Simulation summary

| formula | space group | system | method | remark | result |
|---|---|---|---|---|---|
| SiH2Cl2 adsorbed on amorphous Si3N4 with 4.3 NH2 and 4.3 NH per nm² | - | coverage 0.86 per nm², intact | r²SCAN+rVV10 | one small patch, and a learned potential made the glass; the surface is metastable, as it has a lower form | net atoms-in-molecules (Bader) charge on the adsorbate -0.05 e; vacuum level shift upon adsorption 1.11 eV |
| Cu | Fm-3m | Au on Cu's site at the 1/2⟨110⟩ 60° dislocation, Burgers vector 1/2⟨110⟩, line along ⟨110⟩, glide plane (111), one defect per 7.6 Å of line | PBEsol | the same calculation in r2SCAN missed its lab check | binding energy to the dislocation (positive = attractive) 0.27 eV |
| the 180° domain wall on (100) in polar orthorhombic (Pca21) HfO2 | - | with the tetragonal pattern kept and the polar layers shifted by half a cell, strained across the polar axis by 0% along a and -1.5% along b | r²SCAN+rVV10 | not checked against measurements | σDW 525 mJ/m²; wall-migration barrier for the entire wall advancing one step, each O staying in its own cation tetrahedron 6.2 mJ/m²; zero-barrier field for whole-wall motion (T = 0 K, oxygen remaining in its tetrahedral cation cage) 0.70 MV/cm; change of P across the DW, with O remaining inside its cation tetrahedron 113.0 μC/cm²; normal expansion at the domain wall, δ⊥ 13 pm |
| Cu self-diffusion along the coincidence interface of Cu(111) with N-terminated TiN(111) | - | matched at 4:3 surface cells, rotated by 30°, TiN strained by -2.4% and -2.4% | PBEsol | the same calculation in r2SCAN missed its lab check; an idealized interface; may depend on the cell's width | diffusion barrier of the Cu vacancy along [-101] 0.56 eV; diffusion barrier of the Cu vacancy along [1-21] 0.56 eV; Cu self-interstitial migration energy along [-101] 0.01 eV; Cu self-interstitial migration energy along [1-21] 0.01 eV |
| disordered RuO2 layer on Ru(0001), with 3.8 OH per nm² (a model of ruthenium's native oxide) | - | reaction Ru(tmm)(CO)3 → Ru(tmm)(CO)2* + CO (Ru(tmm)(CO)3 = tricarbonyl(trimethylenemethane)ruthenium), 1.57 nm² cell, gas at 10 Pa | transition-state theory on rev-vdW-DF2//r²SCAN+rVV10 | this method missed its lab check on sticking probabilities; includes a change of the surface's moments; its electronic state is in doubt; one patch of a glass that a learned potential made; other bonds change too; the adsorbed molecule has a nearly broken bond; with estimated vibrations | activation energy for reaction out of the adsorbed state from the Arrhenius equation at 250 °C 1.14 eV; log10 of the rate constant from the adsorbed state in s⁻¹ at 250 °C 3.5 |
| gaseous C2F3Cl | - | name: chlorotrifluoroethylene | ωB97M-V//ωB97X-D3(BJ) | - | Cl 3p weight in the excess-electron MO of the relaxed anion 40 %; C 2p weight in the excess-electron MO of the relaxed anion 31 %; C 2s weight in the excess-electron MO of the relaxed anion 16 %; F 2p weight in the excess-electron MO of the relaxed anion 8 %; portion of the geometry-optimised anion's extra-electron orbital falling outside the shells occupied in the free atoms 5 %; rms radius of the added electron's orbital at the anion equilibrium geometry 1.8 angstrom |
| α-AlF3(01-12) with one added AlF3 unit | - | ligand transfer F* + HBr → Br* + HF, which hands Br to the added Al atom (originally bonded to 5 F), 1.92 nm² cell | r²SCAN+rVV10 | - | zero-point correction to the activation barrier from the adsorbed state -0.04 eV; ΔZPE of the transition state relative to the separated reactants 0.00 eV; zero-point correction to the adsorption energy before reaction 0.04 eV; ZPE correction to the reaction energy (separated reactants → separated products) 0.04 eV |
| gaseous InBrI | - | name: bromoiodoindium | ωB97M-V//ωB97X-D3(BJ) | not checked against measurements; probably a little low, as the bonds to iodine come out too short | EA_vert 2.65 eV; vertical photodetachment energy of the anion 3.56 eV |